{"formula": "initially bare NiSi(010), in the setting Pnma, whose b is the shortest axis, after adsorbing 28.3 O per nm²", "case": "1.13 nm² cell", "xc": "r2SCAN+rVV10", "remark": "a rebuilt layer, which a real surface needn't reach; r2SCAN+rVV10's magnetism here may be an artefact; the starting surface has a lower form", "back-bond scission count per cell": 101}